| Formula | Symmetry | Case | Method | Remark | Surface energy [J/m²] | experimental value |
|---|---|---|---|---|---|---|
| (0 1 0)-oriented Co₂Ag₂Al₃ surface | Cm, No. 8 | slab thickness = 5.7 Å | PW91 | doubtful: it includes the strain energy of another functional's geometry | 1.72 | - |
| (0 0 1)-oriented C49-TiSi₂ surface | - | slab thickness = 5.4 Å | LDA | doubtful: it includes the strain energy of another functional's geometry | 2.09 | - |
| LiI | Fm-3m | (110) surface, 4.3 Å film | r2SCAN | - | 0.15 | - |
| (0 1 0)-oriented Sr₃P₄ surface | Fdd2, No. 43 | slab thickness = 12.9 Å | PET-OMat-S (machine-learned potential) | - | 0.48 | - |
| CuAgInSn | P3m1 | (11-20) surface, 6.4 Å film | PBEsol | - | 0.76 | - |
| ZrSiC2 | P63mc | (11-20) surface, 6.6 Å film | PBE | doubtful: it includes the strain energy of another functional's geometry | 1.22 | - |
| (0 0 1)-oriented RbBSe₃ surface | P2₁/c, No. 14 | slab thickness = 11.9 Å | PET-OMat-S (machine-learned potential) | - | 0.22 | - |
| (0 0 1)-oriented bct In surface | - | slab thickness = 11.4 Å | PET-MAD-S 1.6 (machine-learned potential) | - | 0.43 | In (I4/mmm): mean surface energy = 0.63 J/m² (generally measured just below the melting point) |
| (0 1 0)-oriented ZrTiO₄ surface | P2₁2₁2, No. 18 | slab thickness = 7.7 Å | PET-MAD-S 1.6 (machine-learned potential) | - | 1.43 | - |
| (1 0 0)-oriented tetragonal ZrO₂ surface | - | slab thickness = 7.2 Å | SevenNet-0 (machine-learned potential) | - | 0.91 | ZrO2 (tetragonal, P42/nmc): mean surface energy = 0.9 J/m² (powder, nanostructure, surface enthalpy, nanocrystalline, area from XRD crystallite size, oxide melt solution calorimetry) |
| (1 1 0)-oriented WMoSi₄ surface | Imma, No. 74 | slab thickness = 3.9 Å | SevenNet-0 (machine-learned potential) | - | 1.88 | - |
| (1 0 0)-oriented SrCaTi₂O₆ surface | I4̄2m, No. 121 | slab thickness = 10.8 Å | PET-OMat-S (machine-learned potential) | - | 0.79 | - |
| Li | Fm-3m | (001) surface, 12.9 Å film | r2SCAN | doubtful: it includes the strain energy of another functional's geometry | 0.49 | - |
| Ta2BP | R-3m | (11-20) surface, 8.3 Å film | r2SCAN | - | 2.61 | - |
| (1 0 0)-oriented FeSbAs surface | Pmn2₁, No. 31 | slab thickness = 6.1 Å | PBEsol | doubtful: it includes the strain energy of another functional's geometry | 1.40 | - |
| (112̄0)-oriented HfWN₂ surface | P6̄m2, No. 187 | slab thickness = 4.4 Å | PBE | - | 2.48 | - |
| (1 1 0)-oriented GaSb-I surface | - | slab thickness = 8.8 Å | PBE | - | 0.44 | - |
| (1 0 0)-oriented KAuS surface | Cmcm, No. 63 | slab thickness = 6.3 Å | r2SCAN+D4 | - | 0.28 | - |
| (1 1 0)-oriented Nb₂WMo₂ surface | C2/m, No. 12 | slab thickness = 8.5 Å | PBEsol | - | 3.16 | - |
| (112̄0)-oriented hexagonal ZnTe surface | P6₃mc, No. 186 | slab thickness = 4.3 Å | PBE | - | 0.17 | ZnTe (F-43m): surface energy = 0.56 J/m² ((110) face, fracture energy, fracture experiments) |
| Cu2ZrP2 | P-3m1 | (0001) surface, 12.2 Å film | RPBE | doubtful: it includes the strain energy of another functional's geometry | 0.50 | - |
| cerussite (PbCO₃) | Pnma, No. 62 | (0 1 0)-oriented surface, slab thickness = 10.5 Å | PBEsol | doubtful: it includes the strain energy of another functional's geometry | 0.35 | - |
| stishovite (SiO₂) | P4₂/mnm, No. 136 | (1 1 0)-oriented surface, slab thickness = 11.9 Å | LDA | doubtful: it includes the strain energy of another functional's geometry | 1.62 | SiO2 (amorphous): mean surface energy = 0.27 J/m² (surface enthalpy) |
| (1 0 0)-oriented Pb₃S₂Se surface | Imm2, No. 44 | slab thickness = 4.3 Å | PBE | - | 0.16 | - |